DFT results

Crystal	Space group	Case	Functional	Mean outward shift of the defect site's first shell of neighbours [Å]	Largest shift of a host atom [Å]
HfZr4N5	R-3m	neutral Zr vacancy (site 1 of 2), 30-atom cell	PBE	0.089	0.099
hexagonal indium monosulfide	No. 187	S_In⁰ defect (site 1 of 2), 32 atoms/cell	PBE+D3(BJ)	-0.016	0.688
triclinic NaTlSb₂Te₄	No. 2	Tl_Te⁰ defect (next to 2 Na, 3 Sb and 1 Tl), 32 atoms/cell	PBEsol	0.020	0.237
cubic MgAg₆Cl₈	No. 225	V_Cl⁰ defect (6-fold site), 30 atoms/cell	PBEsol	-0.692	0.920